MgO, vacancy–vacancy defect pair (VO–VO), charge +1, spin 1/2, about D2h symmetry
functional: DD-PBE0 on HSE06 geometries
net spin magnetization summed over all Mg sites: 0.80 electrons
net spin magnetization summed over all O sites: 0.20 electrons

low quartz (SiO2), N–Mg defect pair (NO–MgSi), net charge -1, spin quantum number 1, approx. C1 local symmetry
functional: hybrid DFT (HSE06)
net spin magnetization summed over all Mg sites: 0.00 electrons
net spin magnetization summed over all N sites: 1.82 electrons
net spin magnetization summed over all O sites: 0.16 electrons
net spin magnetization summed over all Si sites: 0.03 electrons

β-Si3N4 (space group P6_3/m), O–Mg defect pair (ON–MgSi), +1 charge state, total spin 1, N site with 3 bonds to Si averaging 1.74 Å, approximate point group C1
functional: r2SCAN on HSE06 geometries
net spin magnetization summed over all Mg sites: 0.00 electrons
net spin magnetization summed over all N sites: 2.03 electrons
net spin magnetization summed over all O sites: 0.00 electrons
net spin magnetization summed over all Si sites: -0.03 electrons

tetragonal rutile SnO2, Mg substituting for Sn (MgSn), charge 0, spin 1, about C2v symmetry
functional: DD-PBE0 on HSE06 geometries
net spin magnetization summed over all Mg sites: -0.01 electrons
net spin magnetization summed over all O sites: 2.04 electrons
net spin magnetization summed over all Sn sites: -0.03 electrons

rutile (TiO2), Mg substituting for Ti (MgTi), spin-1/2 center with charge -1, near-Cs symmetry
functional: hybrid DFT (HSE06)
remark: this charge is never the stable one
net spin magnetization summed over all Mg sites: 0.00 electrons
net spin magnetization summed over all O sites: 1.05 electrons
net spin magnetization summed over all Ti sites: -0.05 electrons

diamond cubic Si (space group Fd-3m), Mg on Si's site, charge +1, spin 3/2, about Td symmetry
functional: r2SCAN on HSE06 geometries
remark: a mean over unlike nuclei or directions
net spin magnetization summed over all Mg sites: 0.30 electrons
net spin magnetization summed over all Si sites: 2.70 electrons

wurtzite ZnO (space group P63mc), Mg on Zn's site next to a vacancy of Zn, charge +1, spin 3/2, about Cs symmetry
functional: PBEsol on HSE06 geometries
net spin magnetization summed over all Mg sites: 0.00 electrons
net spin magnetization summed over all O sites: 2.60 electrons
net spin magnetization summed over all Zn sites: 0.40 electrons

monoclinic ZrO2, Mg substituting for Zr (MgZr), spin-1/2 center with charge -1 and roughly C1 symmetry
functional: hybrid DFT (HSE06)
remark: this charge is never the stable one
net spin magnetization summed over all Mg sites: 0.00 electrons
net spin magnetization summed over all O sites: 1.03 electrons
net spin magnetization summed over all Zr sites: -0.03 electrons